Simulation summary

| compound | symmetry | functional | volume [Å³ per atom] |
|---|---|---|---|
| ReO₃F | P2/c, #13 | r2SCAN+rVV10 | 13.5 |